Relaxed structures from a DFT study of C on Si's site near the interface of SiO2 on the polar faces of 4H-SiC

They can include metastable forms and reference structures, such as a clean host or a free molecule. Learned potentials proposed many of the starting structures, and made any amorphous part.

A periodic cell (C183H16O126Si239), relaxed in HSE06:
564
Lattice="10.6704 11.089 0 -11.524 11.089 0 -0.8096 0.6209 25.9901" pbc="T T T"
C 4.051 4.64 0.511
C 3.64 15.684 0.51
C 2.735 18.704 0.638
C 0.958 5.304 0.731
C -4.955 6.852 0.713
C 6.149 6.873 0.712
C 3.157 7.633 0.653
C -2.84 9.027 0.712
C 8.267 9.042 0.732
C -3.574 12.134 0.745
C -6.599 12.723 0.651
C 4.489 12.703 0.729
C 0.528 16.388 0.732
C 1.879 2.385 0.768
C -1.094 3.059 0.805
C -1.924 6.071 0.822
C 0.17 8.29 0.823
C -5.804 9.813 0.789
C 5.281 9.813 0.842
C -8.79 10.559 0.761
C 2.296 10.559 0.797
C -0.691 11.203 0.786
C 10.412 11.211 0.774
C 7.522 12.153 0.755
C 1.445 13.469 0.792
C -1.523 14.141 0.806
C -4.503 14.982 0.783
C 6.597 14.976 0.81
C -2.354 17.166 0.803
C -0.254 19.383 0.81
Si 2.739 5.853 1.183
Si -7.903 13.988 1.24
Si 2.32 16.926 1.165
Si -6.23 8.081 1.341
Si -4.076 10.325 1.283
Si 7.017 10.342 1.308
Si 3.178 13.984 1.284
Si -5.798 16.219 1.301
Si 5.301 16.212 1.315
Si 1.463 19.905 1.35
Si 0.599 3.583 1.396
Si -2.368 4.325 1.412
Si -3.257 7.32 1.361
Si 4.859 8.078 1.373
Si 1.876 8.816 1.375
Si -1.133 9.498 1.391
Si -7.072 11.043 1.365
Si 4.003 11.027 1.429
Si -10.069 11.754 1.388
Si 1.008 11.752 1.411
Si -4.939 13.265 1.359
Si 6.165 13.271 1.4
Si 0.164 14.67 1.406
Si -2.798 15.413 1.395
Si -0.662 17.676 1.442
Si -3.679 18.411 1.371
Si -1.539 20.599 1.396
Si -0.237 6.585 1.453
Si -1.907 12.456 1.515
Si 9.198 12.465 1.512
C 2.743 5.843 3.133
C 2.318 16.925 3.122
C -3.231 7.318 3.241
C -6.227 8.07 3.222
C 4.868 8.067 3.243
C -4.072 10.312 3.197
C 7.024 10.316 3.211
C -7.07 11.036 3.243
C -4.938 13.242 3.241
C -7.909 13.988 3.165
C 3.184 13.984 3.192
C -5.804 16.203 3.199
C 5.292 16.197 3.21
C -3.657 18.413 3.244
C 1.472 19.894 3.234
C 0.613 3.609 3.271
C -2.368 4.358 3.279
C -0.228 6.571 3.302
C 1.896 8.803 3.254
C -1.108 9.52 3.269
C 4.021 11.031 3.285
C -10.061 11.758 3.264
C 1.03 11.756 3.283
C -1.932 12.478 3.345
C 9.168 12.479 3.343
C 6.159 13.24 3.269
C 0.182 14.699 3.277
C -2.797 15.451 3.265
C -0.658 17.663 3.291
C -1.53 20.615 3.268
Si 2.336 4.125 3.828
Si 4.439 6.336 3.839
Si -4.513 8.571 3.841
Si -6.221 14.477 3.847
Si 1.904 15.216 3.836
Si 4.013 17.429 3.829
Si 1.065 18.159 3.849
Si 0.206 1.896 3.929
Si -0.657 4.844 3.904
Si -3.667 5.595 3.866
Si 1.489 7.069 3.865
Si -1.524 7.803 3.897
Si 6.583 8.572 3.854
Si -7.496 9.307 3.868
Si 3.595 9.3 3.895
Si 0.606 10.024 3.897
Si -2.381 10.75 3.907
Si 8.721 10.754 3.913
Si -5.36 11.518 3.864
Si 5.735 11.518 3.89
Si -8.344 12.269 3.86
Si 2.743 12.267 3.886
Si -0.228 12.986 3.935
Si -3.235 13.725 3.895
Si 7.867 13.725 3.909
Si 4.874 14.478 3.867
Si -1.088 15.936 3.898
Si -4.095 16.685 3.861
Si -1.948 18.896 3.896
Si 0.19 21.116 3.887
C 2.341 4.126 5.736
C 4.449 6.342 5.736
C -4.511 8.565 5.736
C 6.586 8.567 5.745
C -6.215 14.472 5.743
C 1.913 15.215 5.739
C -4.087 16.687 5.747
C 4.023 17.432 5.728
C 1.065 18.162 5.742
C 0.199 1.898 5.798
C -0.656 4.849 5.777
C -3.659 5.595 5.752
C 1.491 7.072 5.755
C -1.516 7.806 5.774
C -7.492 9.304 5.758
C 3.603 9.302 5.777
C 0.617 10.028 5.784
C -2.378 10.753 5.782
C 8.721 10.756 5.786
C -5.358 11.507 5.752
C 5.74 11.505 5.77
C -8.342 12.263 5.758
C 2.752 12.262 5.776
C -0.231 12.987 5.802
C -3.232 13.724 5.77
C 7.868 13.721 5.781
C 4.882 14.469 5.756
C -1.086 15.941 5.771
C -1.943 18.899 5.772
C 0.193 21.119 5.775
Si 0.64 3.629 6.386
Si -2.371 4.362 6.381
Si 2.76 5.843 6.391
Si -0.218 6.578 6.378
Si -3.236 7.327 6.366
Si -6.215 8.066 6.371
Si 4.882 8.065 6.383
Si 1.903 8.796 6.401
Si -1.091 9.529 6.404
Si -4.086 10.277 6.396
Si 7.014 10.278 6.408
Si -7.062 11.027 6.39
Si 4.033 11.025 6.406
Si -10.042 11.758 6.406
Si 1.049 11.756 6.413
Si -1.951 12.484 6.386
Si 9.152 12.485 6.394
Si -4.943 13.227 6.377
Si 6.157 13.227 6.39
Si -7.913 13.982 6.389
Si 3.182 13.983 6.397
Si 0.209 14.72 6.383
Si -2.801 15.452 6.373
Si -5.798 16.2 6.365
Si 5.3 16.201 6.367
Si 2.334 16.934 6.384
Si -0.644 17.669 6.37
Si -3.661 18.417 6.368
Si 1.48 19.886 6.388
Si -1.514 20.621 6.403
C -0.208 6.584 8.249
C -3.233 7.332 8.236
C -2.793 15.449 8.245
C -5.796 16.203 8.243
C 5.301 16.201 8.243
C -0.636 17.674 8.241
C -3.66 18.424 8.237
C 0.649 3.63 8.259
C -2.363 4.359 8.253
C 2.763 5.844 8.283
C -6.209 8.063 8.261
C 4.89 8.066 8.271
C -9.187 8.797 8.273
C 1.909 8.797 8.284
C -1.085 9.534 8.282
C -4.083 10.28 8.281
C 7.017 10.281 8.292
C -7.06 11.022 8.282
C 4.037 11.022 8.294
C -10.041 11.761 8.29
C 1.053 11.759 8.293
C -1.949 12.481 8.251
C 9.154 12.481 8.26
C -4.944 13.217 8.254
C 6.157 13.215 8.265
C -7.908 13.977 8.283
C 3.189 13.976 8.287
C 0.219 14.72 8.253
C 2.335 16.932 8.275
C -1.509 20.626 8.282
Si -1.93 6.117 8.828
Si -1.484 14.196 8.841
Si -4.531 14.948 8.833
Si 6.569 14.947 8.839
Si -2.357 17.206 8.822
Si -1.051 3.107 8.853
Si 1.057 5.349 8.915
Si -4.93 6.83 8.887
Si -7.905 7.565 8.914
Si 3.193 7.568 8.924
Si 0.203 8.302 8.908
Si -2.8 9.046 8.901
Si -5.786 9.782 8.918
Si 5.312 9.786 8.931
Si -8.76 10.522 8.911
Si 2.335 10.523 8.921
Si -11.756 11.268 8.909
Si -0.665 11.267 8.903
Si -3.652 12.007 8.909
Si 7.453 12.008 8.922
Si -6.64 12.742 8.939
Si 4.458 12.742 8.947
Si -9.609 13.492 8.925
Si 1.484 13.493 8.92
Si -7.487 15.698 8.921
Si 3.609 15.699 8.919
Si 0.63 16.438 8.907
Si -5.357 17.922 8.893
Si -0.223 19.391 8.9
Si -3.223 20.136 8.906
C -1.032 3.094 10.709
C -1.923 6.121 10.671
C -1.47 14.183 10.694
C -4.537 14.938 10.679
C 6.566 14.934 10.684
C -2.353 17.212 10.666
C 1.063 5.347 10.819
C -4.922 6.825 10.775
C -7.896 7.565 10.814
C 3.204 7.572 10.824
C 0.206 8.297 10.794
C -2.798 9.044 10.788
C -5.782 9.778 10.817
C 5.318 9.788 10.829
C -8.759 10.521 10.793
C 2.336 10.525 10.802
C -11.755 11.275 10.794
C -0.668 11.275 10.784
C -3.648 12.011 10.81
C 7.463 12.011 10.825
C -9.608 13.501 10.826
C 1.485 13.502 10.813
C -7.479 15.699 10.823
C 3.618 15.699 10.818
C 0.634 16.436 10.807
C -5.351 17.922 10.785
C -0.223 19.385 10.785
C -3.22 20.135 10.794
C -6.641 12.74 10.864
C 4.459 12.741 10.869
Si -2.355 4.354 11.091
Si -2.787 15.445 11.082
Si -5.318 5.089 11.386
Si -0.246 6.563 11.401
Si -3.208 7.297 11.381
Si -9.189 8.797 11.415
Si 1.911 8.802 11.431
Si -1.081 9.543 11.384
Si -4.074 10.28 11.431
Si 7.031 10.281 11.444
Si -10.038 11.762 11.397
Si 1.048 11.768 11.388
Si -1.941 12.514 11.434
Si -4.915 13.254 11.445
Si 0.18 14.716 11.436
Si -5.745 16.184 11.387
Si -0.674 17.651 11.393
Si -3.633 18.389 11.386
Si -1.5 20.632 11.391
Si -1.499 1.426 11.455
Si 0.616 3.628 11.458
Si 2.775 5.849 11.457
Si -6.186 8.05 11.457
Si 4.91 8.066 11.472
Si -7.065 10.995 11.473
Si 4.029 11.002 11.488
Si 6.188 13.249 11.452
Si -7.918 13.993 11.504
Si 3.174 13.994 11.495
Si 2.347 16.933 11.454
C -2.344 4.335 12.811
C -2.78 15.431 12.803
C -1.077 9.556 13.243
C -10.025 11.761 13.246
C 1.049 11.774 13.232
C -5.267 5.068 13.259
C -0.267 6.534 13.301
C -3.185 7.263 13.268
C -9.2 8.794 13.287
C 1.9 8.804 13.31
C -4.073 10.279 13.315
C 7.036 10.279 13.327
C -5.697 16.173 13.262
C -0.696 17.62 13.289
C -3.61 18.357 13.275
C -1.492 20.646 13.254
C -1.493 1.453 13.429
C 0.583 3.638 13.409
C 2.802 5.871 13.354
C -6.161 8.035 13.388
C 4.934 8.066 13.41
C -7.06 10.973 13.389
C 4.027 10.989 13.406
C -1.95 12.539 13.389
C -4.898 13.268 13.372
C 6.209 13.256 13.375
C 3.152 14.017 13.444
C 0.136 14.723 13.367
C 2.369 16.947 13.357
C -7.936 14.014 13.469
Si -0.893 4.795 13.843
Si -3.451 5.431 13.784
Si -1.492 7.814 13.832
Si -1.322 15.882 13.828
Si -3.875 16.526 13.784
Si -1.913 18.901 13.834
Si -2.731 2.88 13.873
Si -6.523 6.277 13.935
Si 4.574 6.309 13.92
Si 1.439 7.08 13.908
Si -4.425 8.52 13.939
Si -10.463 10.043 13.87
Si 0.62 10.054 13.854
Si -2.363 10.772 13.912
Si 8.747 10.772 13.928
Si 2.73 12.246 13.945
Si -0.218 12.977 13.927
Si -3.162 13.971 13.856
Si 4.926 14.486 13.941
Si 1.01 18.161 13.898
Si 0.258 1.877 13.96
Si 6.684 8.527 13.962
Si -7.512 9.2 14.017
Si -5.345 11.519 13.962
Si 5.754 11.513 13.979
Si -8.342 12.228 13.953
Si -6.167 14.506 13.954
Si 1.806 15.291 14.036
Si 2.26 4.222 14.058
Si 3.58 9.232 14.07
C -2.369 4.413 15.126
C -2.791 15.489 15.118
H 0.854 18.249 15.345
H 1.302 7.153 15.36
O 4.835 6.178 15.544
O -1.555 7.942 15.457
O -10.414 10.208 15.512
O 0.645 10.243 15.483
O -2.366 10.505 15.539
O -1.962 19.025 15.459
O 0.522 1.679 15.603
O -6.263 6.1 15.557
O 7.021 8.548 15.588
O -4.109 8.555 15.564
O -7.68 8.89 15.628
O 8.761 10.502 15.555
O 5.65 11.483 15.589
O -5.462 11.551 15.578
O -8.527 12.073 15.582
O 2.48 12.155 15.564
O -0.065 12.793 15.572
O 5.083 14.65 15.562
O -6.007 14.72 15.583
O 1.478 15.61 15.632
O 2.017 4.593 15.666
O 3.428 8.985 15.702
Si -2.617 8.993 16.103
Si 1.027 11.69 16.14
Si -3.009 20.082 16.125
H -2.389 4.465 16.21
Si -9.96 11.616 16.204
H -2.803 15.526 16.204
Si 4.734 15.902 16.524
Si -6.315 16.011 16.506
H -0.591 1.943 16.787
Si 2.447 5.258 17.101
Si -7.871 8.195 17.095
Si -5.332 11.862 17.145
H -1.157 12.841 17.108
Si 1.947 16.205 17.085
O 2.091 17.824 17.092
O 2.573 6.871 17.156
Si 3.102 8.421 17.215
Si 5.855 11.795 17.158
O 7.022 12.918 17.218
O -4.127 12.914 17.338
O 3.385 15.551 17.318
O -7.625 15.701 17.394
O -1.002 1.703 17.627
O -5.223 16.361 17.635
O -4.896 5.072 17.711
O -2.383 8.909 17.663
O 0.989 11.635 17.716
O -6.672 12.561 17.748
O -2.692 19.995 17.681
O -6.407 8.134 17.776
O 6.344 10.391 17.846
O -9.863 11.457 17.803
O -5.037 10.441 17.869
O 4.503 12.23 17.875
O -1.576 12.582 17.935
O -8.797 9.127 18.028
O 1.981 9.267 17.999
O 4.452 8.517 18.111
Si -2.4 2.233 18.156
O 1.535 4.718 18.324
O 1.061 15.693 18.337
O -2.331 3.835 18.4
Si -2.952 13.234 18.398
O -2.797 14.846 18.558
Si -5.491 9.109 18.678
O -2.515 17.527 18.709
O -2.323 6.478 18.827
Si 5.757 9.192 18.76
Si 1.612 10.628 18.841
Si -9.542 10.264 18.88
Si -3.087 19.028 18.907
O -4.701 19.073 18.95
Si -2.674 8.043 18.987
Si -7.004 13.343 19.131
O -8.561 13.757 19.236
Si -5.644 16.147 19.225
O -4.25 8.266 19.263
Si 3.88 12.762 19.325
O 2.484 13.648 19.305
O 4.869 14.197 19.316
Si 5.299 15.713 19.264
O -6.057 14.599 19.404
Si -2.536 5.015 19.492
O 2.891 11.278 19.513
O 8.041 12.509 19.528
Si -2.825 16.15 19.512
O -0.249 20.802 19.495
Si 1.873 3.785 19.616
Si 1.427 14.762 19.64
H -6.692 17.057 19.678
O -3.387 12.517 19.783
H 4.292 16.662 19.752
O -6.336 9.599 19.945
O 0.395 10.283 19.88
O 0.5 3.091 20.116
O -4.007 4.895 20.131
O -1.751 8.667 20.134
O -4.312 16.338 20.123
O -8.646 10.706 20.174
O 0.024 14.12 20.164
O 5.583 9.796 20.266
O -6.625 12.302 20.301
O -2.476 19.66 20.258
O -1.437 4.817 20.667
Si -7.092 10.808 20.665
O 4.739 12.293 20.704
O -1.78 15.956 20.72
Si -1.288 20.65 20.709
Si -0.824 9.799 20.808
O 2.424 4.682 20.88
O 1.989 15.666 20.897
Si 8.517 12.147 21.001
O -1.893 22.083 21.113
Si -0.548 3.607 21.25
Si 5.663 11.116 21.16
O -1.813 10.992 21.299
Si -2.855 12.23 21.273
Si -0.978 14.674 21.304
O -1.508 2.381 21.681
O 7.138 11.589 21.675
O -2.035 13.548 21.744
O 1.044 6.715 21.786
O 0.675 17.688 21.826
O -0.574 20.012 22.014
O -0.196 9.069 22.121
Si 1.627 5.252 22.173
O -6.607 10.695 22.21
O -4.174 11.979 22.207
Si 1.236 16.216 22.205
O 0.378 4.225 22.454
O -0.037 15.233 22.522
O 5.103 10.579 22.68
Si 0.193 7.667 22.775
Si -0.198 18.653 22.77
Si -5.487 11.519 23.056
O -1.132 6.827 23.233
O -1.56 17.875 23.221
O 2.504 5.479 23.521
O 2.139 16.382 23.545
C 5.281 11.258 23.733
O -6.297 12.663 23.836
O 4.59 12.29 23.958
O -2.294 4.493 24.134
O 1.135 7.935 24.079
O -2.734 15.561 24.142
O 0.726 18.948 24.073
O -7.394 14.8 24.25
O -1.384 2.064 24.34
O -6.013 5.968 24.326
O -7.173 8.163 24.283
O -4.437 8.236 24.307
O 3.908 8.242 24.296
O 6.561 8.418 24.267
O -8.76 10.092 24.339
O 8.632 10.459 24.325
O -4.967 10.635 24.297
O -1.773 13.132 24.348
O 3.896 14.686 24.285
O -6.481 17.129 24.312
O 2.376 10.159 24.375
O -2.417 10.39 24.363
O -0.029 11.242 24.369
O -11.125 11.266 24.35
O -8.894 12.66 24.374
Si -1.516 5.902 24.49
O 2.129 12.725 24.453
Si -1.972 16.977 24.489
O 6.147 10.924 24.591
Si 3.318 16.162 24.622
Si -7.861 16.269 24.611
Si -5.792 7.496 24.835
Si 5.275 7.553 24.842
Si -8.665 8.543 24.78
Si 2.411 8.592 24.799
Si -3.809 9.671 24.847
Si -7.444 13.294 24.753
Si 7.313 9.718 24.899
Si -9.613 11.318 24.908
Si -1.496 11.636 24.914
Si 9.613 11.672 24.902
Si 3.586 13.257 24.889
Si 1.454 11.335 24.953
Si -2.336 3.156 25.074
Si -2.742 14.215 25.073
O -0.112 5.67 25.312
O -0.575 16.761 25.32
O -2.544 6.786 25.384
O -4.084 13.227 25.361
O 6.959 13.289 25.367
O -3.026 17.883 25.351
H 0.987 3.016 25.664
H -0.653 8.866 25.719
H -6.638 10.443 25.687
H 0.557 14.105 25.689
H -5.283 15.588 25.679
H 5.821 15.573 25.707
H -1.081 19.961 25.705
H 4.355 10.415 25.753
